HSE06-D3(BJ)//r2SCAN+rVV10 predicts that the reaction O-H* + SiMe3(NMe2) → O-SiMe3* + HNMe2 (first ligand exchange) on a-InGaZnO4 surface, OH coverage 6.9 nm⁻² (1.16 nm² cell) (remark: r2SCAN+rVV10 missed its lab check on barriers; one patch of a glass that a learned potential made) has an energy barrier measured from the adsorbed state of 0.70 eV, a transition state energy with respect to the isolated reactants of -0.37 eV, a reverse barrier from the adsorbed products of 1.20 eV and a ΔE‡_overall, largest rise from any state to a subsequent one, desorption step included of 0.70 eV.